{"formula": "Li2AgF6", "sg": "P42/mnm", "case": "compare: mixture", "xc": "DFT (PBEsol)", "volume in PBEsol [Å³ per atom]": 11.34, "formation energy in PBEsol [eV per atom]": -1.811, "largest moment on an atom in PBEsol [μB]": 0.31}
{"formula": "TiFeF₆", "sg": "P1̄", "xc": "r²SCAN+U", "volume [Å³/atom]": 13}
{"formula": "IrAu₄O₄", "sg": "C2/m", "xc": "r2SCAN meta-GGA", "largest atomic moment [μB]": 0.77, "magnetisation [T]": 0.00, "size of the spin polarisation at Fermi level [%]": 0.0}
{"formula": "Co₂PaSi₂", "sg": "I4/mmm", "xc": "r2SCAN meta-GGA", "formation energy [eV/atom]": -0.7}
{"formula": "LiZn2BO4", "sg": "Pc", "xc": "DFT (PBEsol)", "net magnetic moment [μB/atom]": 0.0}
{"formula": "Fe₅Na₂O₈", "sg": "C2", "xc": "r2SCAN meta-GGA", "formation energy [eV/atom]": -1.6}
{"formula": "HfC₂N₄", "sg": "P4₂/mnm", "xc": "DFT (PBE)", "theoretical least direct gap [eV]": 2.13}
{"formula": "ordered Ta₀.₇₅Nb₀.₂₅C", "sg": "Pm3̄m", "xc": "r2SCAN meta-GGA", "bulk modulus [GPa]": 334}